First-principles data

Compound	Symmetry	Theory	Result
C6H18Cl4P2Si	P2_1/c, no. 14	r2SCAN+rVV10	electron effective mass along b 1.1 m0; electron effective mass along a direction 17° from [101] 14 m0
SrRu2O6	P63/mcm	r2SCAN	electron effective mass in the ab plane 16 m0; electron effective mass along [001] 1.9 m0
C24H18N6	P-1, no. 2	r2SCAN+rVV10	effective electron mass at 6° to the a direction 0.34 m0; electron effective mass at 15° from the normal to the ac plane 2.9 m0; out-of-plane (⊥ ab) electron effective mass m* 31 m0
C20H15N3O	P-1	r2SCAN+rVV10	effective electron mass at 13° to the a direction 1.6 m0; electron effective mass along a direction 7° from [1−1−1] 9.2 m0
SmYNBr3	C2/m	r2SCAN+rVV10	electron effective mass along b 0.85 m0; effective electron mass at 12° to the a direction 1.4 m0; effective mass of electrons at an angle of 12° to the normal of the ab plane 4.1 m0
Br4CsFe	Pnma, no. 62	r2SCAN+U+rVV10	electron effective mass along b 2.1 m0
tetragonal MoNiO6Sr2	-	r2SCAN+U	electron effective mass in the ab plane 3.2 m0; electron effective mass along [001] 2.6 m0
KAuPSe2S	C2/m	r2SCAN+rVV10	electron effective mass along b 0.18 m0; electron effective mass along [001] 0.43 m0; effective mass of electrons normal to the (100) plane 1.1 m0
BaAg2Pa2S7	I4/mmm	r2SCAN+rVV10	electron effective mass in the ab plane 4.8 m0; electron effective mass along [001] 20 m0
BiCl6HK2	P1, no. 1	r2SCAN+rVV10	electron effective mass along a direction 18° from [101] 2.3 m0; electron effective mass along a direction 9° from [011] 4.1 m0; electron effective mass along a direction 12° from [11−1] 5.0 m0
C6H4O2NI	P2_1, no. 4	r2SCAN+rVV10	electron effective mass along b 1.6 m0; electron effective mass along [100] 4.6 m0
Cl8GeY2	C2/m, no. 12	r2SCAN+rVV10	electron effective mass along b 0.75 m0; effective mass of electrons at an angle of 3° to the normal of the ab plane 1.6 m0; effective electron mass at 3° to the a direction 1.9 m0
Br6MgRb4	R-3c, no. 167	r2SCAN+rVV10	electron effective mass in the ab plane 0.38 m0; electron effective mass along [001] 0.36 m0
AuLaS3Sr	P2_1/m, no. 11	r2SCAN+rVV10	electron effective mass along b 0.27 m0; effective electron mass at 20° to the a direction 0.37 m0; electron effective mass along a direction 9° from [101] 1.0 m0
OSe3Te	P1, no. 1	r2SCAN+rVV10	electron effective mass at 11° from the normal to the ac plane 0.88 m0; effective electron mass at 8° to the a direction 3.0 m0; effective mass of electrons at an angle of 3° to the normal of the ab plane 6.5 m0
Br6Cs2RbY	P2_1/c, no. 14	r2SCAN+rVV10	effective mass of electrons at an angle of 2° to the normal of the ab plane 2.5 m0; electron effective mass along b 3.5 m0; effective electron mass at 2° to the a direction 5.6 m0
Bi3TiNbO9	P21	r2SCAN	electron effective mass along b 0.72 m0; electron effective mass along [100] 1.2 m0
GeO2	P1	r2SCAN	electron effective mass along a direction 7° from [101] 0.42 m0; electron effective mass along a direction 16° from [1−10] 0.49 m0; electron effective mass along a direction 15° from [11−1] 0.55 m0
NiF2	Pbcn	r2SCAN+U	electron effective mass along b 4.1 m0; electron effective mass along [100] 4.2 m0; electron effective mass along [001] 7.3 m0
α-PbF2	Pnma	r2SCAN	electron effective mass along [001] 0.88 m0; electron effective mass along b 0.89 m0; electron effective mass along [100] 0.89 m0
RaSeO3	P21/m	r2SCAN	CB effective mass me* at 2° from the a* direction 1.3 m0; electron effective mass along b 1.6 m0; effective electron mass at 2° to the c direction 2.9 m0
F2OV	P1, no. 1	r2SCAN+U	electron effective mass along a direction 28° from [1−1−1] 3.7 m0; electron effective mass along a direction 25° from [11−1] 8.4 m0; CB effective mass me* at 29° from the a* direction 37 m0
Cs2NbTe3	Cmcm	r2SCAN+rVV10	electron effective mass along [001] 1.1 m0; electron effective mass along [100] 6.8 m0; electron effective mass along b 8.2 m0
CaF2	P4_2/mnm, no. 136	r2SCAN	electron effective mass in the ab plane 0.61 m0; electron effective mass along [001] 0.62 m0
Cs3GeTe3	C2/c	r2SCAN+rVV10	electron effective mass along a direction 12° from [101] 0.45 m0; electron effective mass along a direction 17° from [10−1] 0.88 m0; electron effective mass along b 1.3 m0
Ca2N6Si2Sr3	C2/c, no. 15	r2SCAN	electron effective mass along b 0.44 m0; electron effective mass along a direction 19° from [10−1] 0.50 m0; electron effective mass along a direction 4° from [101] 0.53 m0
BaMgO2	P4/nmm, no. 129	r2SCAN	electron effective mass in the ab plane 0.43 m0; electron effective mass along [001] 1.0 m0
F6RbSe	R-3m, no. 166	r2SCAN	electron effective mass in the ab plane 5.6 m0; electron effective mass along [001] 14 m0
MnO2	R-3m, no. 166	r2SCAN+U+rVV10	electron effective mass in the ab plane 0.84 m0; electron effective mass along [001] 1.4 m0
Ca6N5Ni	P6_3/mcm, no. 193	r2SCAN	electron effective mass in the ab plane 3.1 m0; electron effective mass along [001] 10 m0
CuNa2P	Cmcm, no. 63	r2SCAN	electron effective mass along [001] 0.12 m0; electron effective mass along b 0.87 m0; electron effective mass along [100] 1.0 m0
umbite (K2ZrSi3O9·H2O)	-	r2SCAN	electron effective mass along [100] 0.59 m0; electron effective mass along [001] 0.65 m0; electron effective mass along b 0.67 m0